Calculated properties

UHg₂ (P6/mmm, no. 191) by PBEsol+SOC (remark: doubtful: differences from other cells or methods may come from unequal k-meshes, smearings or other settings) => net spin moment 0.98 μB per atom
GdPdTl (P-62m), (10-10) surface, 6.7 Å film by CHGNet 0.3.0 (machine-learned potential) => surface energy σ 0.57 J/m^2
NpN(001) slab (Fm3̄m, no. 225), 4.8-Å-thick slab by DFT (PBEsol) => theoretical energy band gap 0.00 eV; vs experimental value: bulk NpN (NaCl type, Fm-3m): band gap = 0 eV (metallic, no gap)
BaAgSeF (P4/nmm, no. 129) by DFT-LDA => theoretical energy band gap 1.04 eV